First-principles data

At the r2SCAN+rVV10 level, H2O adsorbed on a full inhibitor layer of 2,2,6,6-tetramethyl-3,5-heptanedione (enol) (bound by Hthd → C11H19O2* + ½ H2; 1.3 per nm²) on clean tungsten (110) surface (supercell area of 1.48 nm²) (remark: this method missed its lab check on layers' densities and losses) shows a molecular adsorption energy (negative if bound) of -0.67 eV.
At the HSE06-D3(BJ)//r2SCAN+rVV10 level, Mo(CO)6 adsorbed on Co native oxide surface model: wurtzite CoO(0001), 5.7 OH/nm², all bridging (supercell area of 1.40 nm²) (remark: not checked against measurements) shows a molecular adsorption energy (negative if bound) of -0.67 eV.
According to rev-vdW-DF2//r2SCAN+rVV10, MoCl5 adsorbed on a full inhibitor layer of butylamine (bound by BuNH2 → C4H10N* + ½ H2; 5.9 per nm²) on bare Mo(110) (1.54 nm² cell) (remark: not checked against measurements; it binds more strongly between the inhibitors; the adsorbed precursor is ionized, so this holds only at about one per cell) has a molecular adsorption energy (negative if bound) of -1.32 eV.
According to optB88-vdW//r2SCAN+rVV10, TiCl4 adsorbed on SiOCH, modeled as methylated amorphous SiO2 with 2.8 Si-CH3 and 1.4 OH per nm² (supercell area of 1.45 nm²) (remark: not checked against measurements; one patch of a glass that a learned potential made; the slab may have a lower form) has a molecular adsorption energy (negative if bound) of -0.64 eV.
At the optB88-vdW//r2SCAN+rVV10 level, H2 adsorbed on β-Si3N4(0001) with 6.0 OH and 6.0 NH per nm², carrying the product of O-H* + Ru(EtCp)2 → O-Ru(EtCp)* + EtCpH (1.50 nm² cell) (remark: not checked against measurements; includes a rearrangement of the surface; the slab has a lower form) shows a molecular adsorption energy (negative if bound) of -0.42 eV.
According to rev-vdW-DF2//r2SCAN+rVV10, butylamine adsorbed on a-HfO2 with an OH site density of 6.7 sites/nm² (supercell area of 1.19 nm²) (remark: not checked against measurements; one patch of a glass that a learned potential made) has a molecular adsorption energy (negative if bound) of -1.30 eV.
According to rev-vdW-DF2//r2SCAN+rVV10, HfCl4 adsorbed on a full inhibitor layer of 2,2,6,6-tetramethyl-3,5-heptanedione (enol) (bound by Hthd → C11H19O2* + ½ H2; 1.3 per nm²) on clean copper (111) surface (supercell area of 1.48 nm²) (remark: not checked against measurements; the inhibitors move aside, over an unknown barrier) has a molecular adsorption energy (negative if bound) of -0.48 eV.
According to HSE06-D3(BJ)//r2SCAN+rVV10, HfI4 adsorbed on Cu2O(100) model of the Cu native oxide, with 5.6 bridging OH sites per nm² (supercell area of 1.43 nm²) (remark: not checked against measurements; includes a rearrangement of the surface) has a molecular adsorption energy (negative if bound) of -2.29 eV.
At the r2SCAN+rVV10 level, MoO2Cl2 adsorbed on a full inhibitor layer of bis(dimethylamino)dimethylsilane (bound by SiMe2(NMe2)2 → SiC6H17N2* + ½ H2; 1.9 per nm²), less one molecule per cell, on clean ruthenium (0001) surface (supercell area of 1.57 nm²) (remark: not checked against measurements) shows a molecular adsorption energy (negative if bound) of -3.65 eV.
At the HSE06-D3(BJ)//r2SCAN+rVV10 level, MoOF4 adsorbed on a full inhibitor layer of (dimethylamino)trimethylsilane (bound by SiMe3(NMe2) + H* → SiC3H9* + C2H7N; 2.7 per nm²), less one molecule per cell, on a-Al2O3 with an OH site density of 7.2 sites/nm² (supercell area of 1.11 nm²) (remark: not checked against measurements; one patch of a glass that a learned potential made; the slab has a lower form) shows a molecular adsorption energy (negative if bound) of -1.47 eV.
At the r2SCAN+rVV10 level, bis(cyclopentadienyl)dihydridomolybdenum adsorbed on AlN(0001) slab in which three of every four top aluminum atoms carry NH2 and the fourth carries NH3 (supercell area of 1.00 nm²) (remark: not checked against measurements; the polar slab has an unscreened field) shows a molecular adsorption energy (negative if bound) of -0.70 eV.
According to rev-vdW-DF2//r2SCAN+rVV10, MoCl5 adsorbed on bare Pt(111) (1.07 nm² cell) (remark: this method missed its lab check on desorption; includes a change of the surface's moments; its electronic state is in doubt) has a molecular adsorption energy (negative if bound) of -2.52 eV.
At the rev-vdW-DF2//r2SCAN+rVV10 level, MoOF4 adsorbed on a full inhibitor layer of acetic acid (bound by AcOH → C2H3O2* + ½ H2; 5.6 per nm²), less one molecule per cell, on clean (100)-oriented TiN surface (supercell area of 1.78 nm²) (remark: not checked against measurements) shows a molecular adsorption energy (negative if bound) of -2.78 eV.
At the optB88-vdW//r2SCAN+rVV10 level, tetrakis(dimethylamido)hafnium adsorbed on a full inhibitor layer of (dimethylamino)trimethylsilane (bound by SiMe3(NMe2) → SiC5H14N* + ½ H2; 2.0 per nm²), less one molecule per cell, on bare Co(0001) (1.47 nm² cell) (remark: not checked against measurements) shows a molecular adsorption energy (negative if bound) of -1.37 eV.
According to r2SCAN+rVV10, tricarbonyl(trimethylenemethane)ruthenium adsorbed on a full inhibitor layer of pyridine (bound by pyridine + H* → C5H6N*; 1.4 per nm²) on a-TiO2 with an OH site density of 4.1 sites/nm² (supercell area of 1.46 nm²) (remark: not checked against measurements; one patch of a glass that a learned potential made; the reference layer relaxed to a lower form) has a molecular adsorption energy (negative if bound) of -0.75 eV.
At the optB88-vdW//r2SCAN+rVV10 level, tetrakis(dimethylamido)hafnium adsorbed on a full inhibitor layer of acetic acid (bound by AcOH + OH* → C2H3O2* + H2O; 4.1 per nm²) on amorphous MoO3 surface bearing 4.1 OH groups per square nanometer, a model of the native oxide on Mo metal (supercell area of 1.46 nm²) (remark: not checked against measurements; a structure isn't fully relaxed; includes a rearrangement of the surface; one patch of a glass that a learned potential made; the reference layer relaxed to a lower form) shows a molecular adsorption energy (negative if bound) of -1.50 eV.
At the HSE06-D3(BJ)//r2SCAN+rVV10 level, Mo(C6H6)2 adsorbed on 2×1-reconstructed Si(100) with both atoms of each dimer terminated by one H apiece (supercell area of 1.18 nm²) (remark: not checked against measurements; a structure isn't fully relaxed) shows a molecular adsorption energy (negative if bound) of -0.71 eV.